AlIn3Sb4 [P-43m]; DFT-PBE (remark: doubtful); elastic Debye temperature 174.8 K
MgZnSiO4 [Imma]; DFT-PBE; elastic Debye temperature 708.8 K
trigonal PbSbAsO6 [P-31c]; SevenNet-l3i5 (machine-learned potential); elastic Debye temperature 362.5 K
monoclinic Hg5ZnSe3Te3 [Cm]; Stillinger-Weber (force field); elastic Debye temperature 161.8 K
orthorhombic Sn3SbAs2 [Immm]; PET-OMAD-S (machine-learned potential); elastic Debye temperature 222.2 K
Sn2Ge2SeTe3 [Cm]; DFT-PBE; elastic Debye temperature 188.1 K
ScAlO3 [R3c]; DFT-PBEsol; elastic Debye temperature 786.7 K
cubic ordered Al0.25Ga0.75As [Pm-3m]; PET-OMat-S (machine-learned potential); elastic Debye temperature 267.6 K